Simulation summary

Calculations on a sheet of GeSb2S2Te2 with HSE06@PBE (remark: doubtful) yield an IP of 4.89 eV.
Calculations on an isolated sheet of molybdenum disulfide (MoS$_2$) with SCAN yield an IP of 6.17 eV.
With HSE, we obtain for an isolated sheet of GeSSb$_2$Te$_3$ (uniaxial Δa/a$_0$ = +1.6%, with a the shortest lattice vector) (remark: doubtful) an IP of 4.63 eV.
Calculations on an isolated sheet of SSeZr with LDA (remark: doubtful) yield an IP of 5.91 eV.
Calculations on an isolated sheet of ordered W$_{0.5}$Mo$_{0.5}$S$_2$ with SCAN yield an IP of 6.01 eV.
With GGA-PBEsol, we obtain for a sheet of GeTiO3 an IP of 5.72 eV.
Calculations on an isolated sheet of AlB$_3$N$_2$P$_2$ with SCAN yield an IP of 5.49 eV.
Calculations on an isolated sheet of boron arsenide (BAs) with revPBE+D3(BJ) yield an IP of 4.88 eV.
With HSE06@PBE, we obtain for an isolated sheet of I$_2$NbS$_2$ an IP of 5.83 eV.
Calculations on an isolated sheet of magnesium iodide (MgI$_2$) with rSCAN yield an IP of 6.83 eV.
With PBE+D3, we obtain for an isolated sheet of antimony telluride (Sb$_2$Te$_3$) an IP of 4.99 eV.
Calculations on an isolated sheet of ordered GaSe$_{0.25}$S$_{0.75}$ (uniaxial strain ε$_{yy}$ = -0.8%, y in-plane and ⊥ shortest lattice vector) with LDA (remark: doubtful) yield an IP of 6.42 eV.
With PBE0@PBE, we obtain for an isolated sheet of ordered W$_{0.5}$Mo$_{0.5}$Te$_2$ an IP of 5.26 eV.
Calculations on an isolated sheet of germanium selenide (GeSe) (isotropic in-plane strain of +1.6%) with GGA-PBEsol yield an IP of 4.57 eV.
With GGA-PBE, we obtain for an isolated sheet of ordered W$_{0.5}$Mo$_{0.5}$Se$_2$ an IP of 5.21 eV.
Calculations on an isolated sheet of As$_3$P$_3$Si$_4$Sn$_2$ with GGA-PBE yield an IP of 5.50 eV.
With r²SCAN, we obtain for an isolated sheet of ClScTe (using the GaTeCl cell parameters) an IP of 7.47 eV.
With GGA-PBE, we obtain for an isolated sheet of InSb$_2$ScSe$_6$ (remark: doubtful) an IP of 5.40 eV.
With PBE+SOC, we obtain for an isolated sheet of PtS$_6$TiZr (isotropic in-plane strain of +3%) an IP of 6.35 eV.
With GGA-PBEsol, we obtain for an isolated sheet of CaH$_2$O$_2$ (isotropic in-plane strain of +3%) an IP of 4.69 eV.
Calculations on a sheet of Ga2SeS (+1.5% biaxial strain in its plane) with PBE+D3(BJ) (remark: doubtful) yield an IP of 5.80 eV.
Calculations on an isolated sheet of BiSbSnTe$_4$ with PBE+D3(BJ) (remark: doubtful) yield an IP of 4.93 eV.
With LAK, we obtain for an isolated sheet of SSb$_2$Te$_2$ (isotropic in-plane strain of +0.75%) (remark: doubtful) an IP of 6.10 eV.
Calculations on an isolated sheet of MoSTe (uniaxial Δa/a$_0$ = +1%, with a the shortest lattice vector) with HSE06@PBE (remark: doubtful) yield an IP of 5.99 eV.